DFT results

With transition-state theory on rev-vdW-DF2//r2SCAN+rVV10, we obtain for the reaction O-H* + MoO2Cl2 → O-MoO2Cl* + HCl at a full inhibitor layer of (3-aminopropyl)triethoxysilane (bound by APTES + H* → SiC7H18NO2* + C2H6O; 1.4 per nm²) on amorphous SiO2 with 4.1×10¹⁴ OH/cm² (1.45 nm² cell, gas at 10 Pa) (remark: not checked against measurements; an unconfirmed saddle; one patch of a glass that a learned potential made; the slab has a lower form; with estimated vibrations) an Arrhenius activation energy at 400 °C, relative to the adsorbed state of 1.14 eV, a base-10 logarithm of the unimolecular rate constant from the adsorbed state in s⁻¹ at 400 °C of 4.7, a log10 of the backward rate constant (s⁻¹) at 400 °C of 12.2 and a log10 of the reactive sticking coefficient at 400 °C of -8.0.